Computed values

When ordered Mo0.25W0.75C [Cm, monoclinic] is calculated with GGA-PBEsol, the mean separation ⟨d⟩ between tungsten and its 5 closest neighbors is 2.130 Å and the mean separation ⟨d⟩ between molybdenum and its 5 closest neighbors is 2.138 Å.